Computed values

crystal  space group  case  theory  workfunction [eV]
HoTl3 (100) surface  #221  HoTl termination above 2 Tl  r2SCAN meta-GGA  3.54
La3Mg2Au3Sn  Amm2  (011) surface, ending in La over Au  r2SCAN meta-GGA  2.49
CaCu2Si2  I4/mmm  (001) surface, ending in half a plane of Ca over Si  r2SCAN meta-GGA  2.80
NiAs-type platinum monobismuthide (11-20) surface  -  PtBi termination above PtBi  r2SCAN meta-GGA  4.37